At the r2SCAN with semicore states level, an O atom (bonded to 1 In and 2 Ga at 1.87 to 2.09 Å) in amorphous InGaZnO4 (cooled at 270 K/ps) (defect-free, quenched sample 4) (remark: such values missed their lab check; a learned potential made the glass) shows a ¹⁷O NMR quadrupolar coupling parameter C_Q of 5.00 MHz.